Simulation summary

YNa$_2$KBrCl$_5$ (#1) | GGA-PBEsol | energy of mixing from KNa2YCl6 and KNa2YBr6 in the R3 structure -1.129 meV/atom